Calculated properties

Task: estimate the r²SCAN result for LaRh2Zn4 [P42/mnm].
Answer: R(450 nm) 55 %, R(550 nm) 59 %, R(633 nm) 57 % and R(650 nm) 58 %

Task: estimate the r²SCAN result for monoclinic IrPdPt [C2/m, #12].
Answer: first-neighbor distance r(Ir–Pt) 2.70 angstrom and first-neighbor distance r(Ir–Pd) 2.71 angstrom

Task: estimate the r²SCAN with spin–orbit coupling result for hexagonal HfO9Si3Sr [P-6c2, #188].
Answer: VB spin splitting 4 meV and conduction-band spin splitting 0.00 meV

Q: What does r²SCAN give for tetragonal AgTiZr2 [P4/mmm, #123]?
A: The absorption cross section per unit volume of a small sphere in water from 400 to 700 nm is 15 μm²/μm³ and the absorption cross section per unit volume of a small sphere in water from 700 to 1350 nm is 2.9 μm²/μm³.

Task: estimate the r²SCAN result for orthorhombic Mo3NbW2 [Cmmm, #65].
Answer: unscreened Drude plasma energy 7.23 eV, lowest principal unscreened plasma frequency 7.02 eV, lowest plasmon frequency 10.82 eV, quasi-static Q_LSPR (−ε_1/ε_2) at 633 nm 0.02, opaque-surface solar absorptance α_sol 35 % and visible light transmittance of a 10 nm film 15 %

Q: What does HSE give for RbTlCdF4 [I4mm]?
A: The theoretical minimum direct band gap is 5.39 eV, the theoretical band gap including spin-orbit coupling is 5.16 eV and the theoretical lowest direct energy gap with spin–orbit effects is 5.16 eV.

Task: estimate the r²SCAN result for orthorhombic Al7CaZn5 [Imm2, #44].
Answer: first-neighbor distance r(Zn–Zn) 2.57 angstrom, first-neighbor distance r(Al–Al) 2.64 angstrom, first-neighbor distance r(Zn–Al) 2.64 angstrom and first-neighbor distance r(Ca–Al) 3.21 angstrom

Q: What does r²SCAN give for tetragonal GeLaORh [P4/nmm, #129] (remark: metallic, and in good metals electrons carry most of the heat)?
A: The B/G is 2.07, the longitudinal acoustic velocity is 4.56 km/s, the transverse wave speed c_T is 2.47 km/s, the average speed of sound is 2.76 km/s, the T_Debye is 310 K and the minimum lattice thermal conductivity is 0.76 W/m-K.

Q: What does r²SCAN give for monoclinic C6K4N6V [P2_1/c, #14]?
A: The V_zz at the V nucleus is 0.24 ×10²¹ V/m², the η of the EFG at V is 0.30, the V quadrupolar coupling magnitude is 0.305 MHz and the V NQR frequency ν_NQR (highest line) is 0.065 MHz.

Task: estimate the r²SCAN+U result for monoclinic CoF6Rh [C2, #5].
Answer: average QTAIM charge of Co 1.67 e, average QTAIM charge of Rh 2.01 e and average QTAIM charge of F -0.61 e

Q: What does HSE give for TlSrF5 [C2/c]?
A: The theoretical minimum direct band gap is 4.94 eV, the theoretical band gap including spin-orbit coupling is 4.95 eV and the theoretical lowest direct energy gap with spin–orbit effects is 4.95 eV.

Task: estimate the r²SCAN result for monoclinic CoSb2.
Answer: average QTAIM charge of Co -0.22 e and average QTAIM charge of Sb 0.11 e

Task: estimate the r²SCAN result for orthorhombic Ge2NiPd [Pmc2_1, #26].
Answer: elastic modulus c11 172 GPa, elastic modulus c12 117 GPa, elastic modulus c13 131 GPa, elastic modulus c22 197 GPa, elastic modulus c23 104 GPa and elastic modulus c33 218 GPa

Task: estimate the r²SCAN+rVV10 result for RbNaYCl5 [C2/c].
Answer: energy separation ΔE to the next valence band 0.00 eV

Q: What does r²SCAN give for orthorhombic KTl [Cmce, #64]?
A: The enthalpy of formation is -0.18 eV/atom.
Experiment gives it a formation enthalpy of -13.5 kcal/mol (298 K).

Q: What does HSE give for triclinic Bi3NbO7 [P-1, #2]?
A: The theoretical bandgap is 3.51 eV.

Task: estimate the r²SCAN result for orthorhombic Ag2LaMg [Amm2, #38].
Answer: La quadrupolar coupling magnitude 9.84 MHz and La NQR frequency ν_NQR (highest line) 2.05 MHz

Q: What does r²SCAN+rVV10 give for Ti2AsTe6 [C2/m]?
A: The unscreened Drude plasma energy is 2.08 eV, the lowest principal unscreened plasma frequency is 1.26 eV, the lowest plasmon frequency is 17.52 eV, the opaque-surface solar absorptance α_sol is 54 %, the visible light transmittance of a 10 nm film is 39 % and the bandwidth of hyperbolic dispersion is 0.00 eV.

Q: What does r²SCAN give for Y3Sc [P63/mmc]?
A: The N(E_F) is 0.86 per eV per atom.

Task: estimate the r²SCAN+rVV10 result for Tl4S3 [P21/c].
Answer: electron band mass 0.60 m₀

Q: What does r²SCAN give for cubic AcEuPd4 [F-43m, #216]?
A: The theoretical band gap including spin-orbit coupling is 0.00 eV.

Q: What does r²SCAN give for Ag5Au5Ga2 [C2/m]?
A: The lightness (L*) is 90, the CIE a* is -1, the color parameter b* is 10 and the CIE 1976 a,b chroma is 10.

Task: estimate the r²SCAN result for Pb3Zr2TiO9 [P3m1].
Answer: electron effective mass m_n* (density of states) 4.6 m₀, effective conduction band density of states (300 K) 2.5e+20 per cm³, energy separation between the two lowest conduction bands 0.00 eV, effective mass (holes) 0.82 m₀, hole DOS effective mass 2.2 m₀ and hole effective density of states (Nv) at 300 K 8e+19 per cm³

Task: estimate the r²SCAN+rVV10 result for hexagonal MoTe4V [P-6m2, #187].
Answer: E_hull 70 meV/atom, energy of cohesion 3.85 eV/atom, mass per unit volume 7.02 g/cm³ and ΔE_f with SOC -0.350 eV/atom